crystal & case & theory & result \\
\hline
gaseous TeH(NMe2)⁺ & doublet, cation of: (dimethylamido)hydridotellurium & ωB97X-D3(BJ) & Te-H distance (center to ligand) 1.651 Å; Te-N distance 1.953 Å; H-Te-N angle 93 degrees \\
gaseous TeH(tBu) & - & PBE0-D3(BJ) & Te-H distance (centre to ligand) 1.660 Å; Te-C distance (centre to ligand) 2.189 Å; intrinsic atomic orbital charge on the central Te 0.09 e; Bader charge on the central Te 0.35 e \\
gaseous TeHI & name: hydridoiodotellurium & ωB97X-D3(BJ) & Te-H distance 1.651 Å; Te-I distance 2.647 Å; H-Te-I angle 94 degrees \\
gaseous TeH(CF3) & name: hydrido(trifluoromethyl)tellurium & ωB97X-D3(BJ) & Te-H distance 1.649 Å; Te-C distance 2.156 Å; C-Te-H angle 91 degrees \\
gaseous TeHPh⁺ & doublet, cation of: hydrido(phenyl)tellurium & ωB97X-D3(BJ) & Te-H distance (center to ligand) 1.655 Å; Te-C distance (center to ligand) 2.024 Å; C-Te-H angle 95 degrees \\
gaseous TeHMe & - & PBE0-D3(BJ) & Te-H distance (centre to ligand) 1.658 Å; Te-C distance (centre to ligand) 2.141 Å; intrinsic atomic orbital charge on the central Te 0.14 e; Bader charge on the central Te 0.42 e \\
gaseous TeH(iPr) & - & PBE0-D3(BJ) & Te-H distance (centre to ligand) 1.659 Å; Te-C distance (centre to ligand) 2.171 Å; intrinsic atomic orbital charge on the central Te 0.10 e; Bader charge on the central Te 0.37 e \\
gaseous TeH(OtBu) & - & PBE0-D3(BJ) & Te-H distance (centre to ligand) 1.668 Å; Te-O distance (centre to ligand) 1.958 Å; intrinsic atomic orbital charge on the central Te 0.44 e; Bader charge on the central Te 0.78 e \\